## gaseous W(CO)3(NH3), name: amminetricarbonyltungsten
ωB97M-V without VV10//ωB97X-D3(BJ) results
dipole moment: 10.68 D

## non-crystalline CaMgSi2O6, reaction Ca-O + H2O → Ca-OH + H-O of one molecule with one Ca-O bond, at one 2.24 Å bond picked for a low transition state, with the attacked Ca bonded to 5 O, and the leaving O to 1 Si, 1 Mg and 1 Ca at angles of 99° and 107° to the bond
r²SCAN on r²SCAN+rVV10 geometries results
remark: barely checked against measurements; a learned potential made the glass; other bonds change too; probably about 0.2 eV too low, to judge by coupled cluster on molecules; the search is unsure in glasses with a metal; the attacked bond doesn't fully break
transition-state energy (relative to the free gas and the empty glass): -0.32 eV
activation barrier (from the molecule's lowest state beside the bond): 0.28 eV

## non-crystalline InGaZnO4 with 6.9 surface OH groups per square nanometer, reaction O-[C3H9Si]* + HfCl4 → O-HfCl3* + [C3H9Si]Cl at a full inhibitor layer of (dimethylamino)trimethylsilane (bound by SiMe3(NMe2) + H* → SiC3H9* + C2H7N; 3.4 per nm²), less one molecule per cell,, 1.16 nm² surface unit cell, gas-phase pressure of 10 Pa
transition-state theory on r²SCAN+rVV10 results
remark: not checked against measurements; one patch of a glass that a learned potential made; the slab has a lower form; with estimated vibrations
log10 of the prefactor of the reaction from the adsorbed state in s⁻¹ (250 °C): 11.8
log10 of the rate constant of the reaction from the adsorbed state in s⁻¹ (250 °C): 1.6

## substitutional F at the O site in an amorphous SiO2 stack between TiN(001) electrodes with 1.7 extra O/nm², interface 1, 2.0 Å from the electrode's outermost plane, site bonded to 2 Si and 1 Ti, 8.6×10¹³ /cm²
r²SCAN results
remark: one site in one model; only its sign was checked against measurements
shift of the electron barrier (positive if the effective work function rises): 0.13 eV

## O vacancy near the interface of amorphous Al2O3 on bixbyite In2O3(001), 1.9 Å into the amorphous Al2O3 from interface 2, at a site bonded to 3 Al, Fermi level at the VBM of bixbyite In2O3, against O2 molecules
r²SCAN results
remark: one site in one model; a lower structure may be missing; not checked against measurements
formation energy (charge +2): -1.19 eV

## vacuum-separated HfO2 (010) slab containing 2 cation planes and constructed from the non-centrosymmetric orthorhombic structure (space group Pca2_1), c-axis polarization, substitution of 2 F for one O on both sides of the slab (2 per side, cell area 26 Å²)
HSE06 on r²SCAN+rVV10 geometries results
remark: not checked against measurements; the film left that phase as it relaxed, and what it became depends on the search
excess energy per surface area (mean of both faces, relative to the crystal and free HF and H2O at 0 K): -1.460 J/m²
energy relative to the bulk monoclinic (P21/c) phase and free HF and H2O at 0 K: -1127.3 meV per cation
energy change from the bare film (per O replaced by 2 F, taking up HF and giving off H2O, negative if favorable): -2.673 eV
magnitude of the difference between its faces' vacuum levels: 0.00 eV

## bare tungsten(110), reaction [C5H7O2]* + MoO2Cl2 → Cl* + [C5H7O2]MoO2Cl* at a full inhibitor layer of acetylacetone (enol) (bound by Hacac → C5H7O2* + ½ H2; 2.7 per nm²), 1.48 nm² surface unit cell, gas-phase pressure of 10 Pa
transition-state theory on r²SCAN+rVV10 results
remark: not checked against measurements; an unconfirmed saddle; the top may be a constrained point on the way into the layer; with estimated vibrations
log10 of the prefactor of the reaction from the adsorbed state in s⁻¹ (400 °C): 11.6
log10 of the rate constant of the reaction from the adsorbed state in s⁻¹ (400 °C): 4.7

## the aqueous oxidation of the Si-Si bond of Si(OH)-Si at a corner of a ten-atom cage cut from silicon and capped with H, as on a (111) face (a cluster model of silicon) by peracetic acid, 3 further explicit waters, etchant at 1 mol/L, multistep oxidation
r²SCAN-D4/SMD//B3LYP-D4 results
remark: this method missed its lab check; the change with temperature is unreliable
log10 of the Eyring rate per bond in s⁻¹ (80 °C, 1 mol/L of etchant): 1.5